* Bi5CuS8 (space group C2): r2SCAN E_form -0.40 eV per atom
* langasite-type La₃Zn₃Ge₂SbO₁₄: r2SCAN E_form -2.44 eV per atom